First-principles data

Within PET-OMat-S (machine-learned potential), the cesium cerium iodide Cs₂CeI₆ [P3̄m1] (remark: without LO-TO splitting) is found to have a highest optical phonon frequency at Γ of 155 cm-1.
the scandium tantalum carbide Sc₂TaC₂ [C2/c] was studied in PET-MAD-S 1.6 (machine-learned potential) (remark: without LO-TO splitting), where its highest optical phonon frequency at Γ equals 682 cm-1.
the cesium plutonium chloride Cs₂PuCl₆ [P3̄m1] was studied in PET-OMat-S (machine-learned potential) (remark: without LO-TO splitting), where its highest optical phonon frequency at Γ equals 280 cm-1.
the Fe-Co-Pd-Ni compound Fe₄CoPd₂Ni [I4/mmm] was studied in EAM (force field) (remark: without LO-TO splitting), where its highest optical phonon frequency at Γ equals 262 cm-1.
Within PET-OMat-S (machine-learned potential), AlGa₄B₃Sb₈ [Pmm2] (remark: without LO-TO splitting) is found to have a highest optical phonon frequency at Γ of 503 cm-1.
Within EAM (force field), the Co-Pt compound CoPt₃ [P4/mmm] (remark: without LO-TO splitting) is found to have a highest optical phonon frequency at Γ of 235 cm-1.
Within PET-OMAD-S (machine-learned potential), the barium yttrium sulfide Ba₂Y₂S₅ [Ima2] (remark: without LO-TO splitting) is found to have a highest optical phonon frequency at Γ of 376 cm-1.
Within r2SCAN meta-GGA, the calcium osmium fluoride CaOsF₆ [R3̄m] (remark: without LO-TO splitting) is found to have a highest optical phonon frequency at Γ of 660 cm-1.
Ba₄SrCaN₂Bi₂ [Cmmm] was studied in DFT (PBEsol) (remark: without LO-TO splitting), where its highest optical phonon frequency at Γ equals 321 cm-1.
Ba2Si3O8 [P21] (-0.75% biaxial strain in the (001) plane) was studied in DFT (PBEsol) (remark: without LO-TO splitting), where its highest optical phonon frequency at Γ equals 1133 cm-1.
Within MACE-MPA-0 (machine-learned potential), MgSc2ZrO6 [R3] (remark: without LO-TO splitting) is found to have a highest optical phonon frequency at Γ of 632 cm-1.
Within PET-MAD-S 1.6 (machine-learned potential), the yttrium scandium gold germanide YScAu₂Ge₂ [P3m1] (remark: without LO-TO splitting) is found to have a highest optical phonon frequency at Γ of 226 cm-1.
Within HISS, CoAg [P21/m] (remark: doubtful: it relaxed to a cell whose proportions differ from the given one's by over 8%; without LO-TO splitting) is found to have a highest optical phonon frequency at Γ of 214 cm-1.
Within DFT (PBEsol), the tantalum carbide Ta₆C [P3̄1m] (remark: without LO-TO splitting) is found to have a highest optical phonon frequency at Γ of 722 cm-1.
the titanium tungsten carbide Ti₂WC₂ [P4/mbm] was studied in PET-MAD-S 1.6 (machine-learned potential) (remark: without LO-TO splitting), where its highest optical phonon frequency at Γ equals 599 cm-1.
Within r2SCAN meta-GGA, Y₆As₂P₃Te [C2/m] (remark: without LO-TO splitting) is found to have a highest optical phonon frequency at Γ of 309 cm-1.